* LiHF2 (R-3m): DFT-PBEsol elastic constant C33 207.9 GPa, elastic constant C44 7.90 GPa, Poisson's ratio from the Hill-averaged bulk and shear moduli 0.325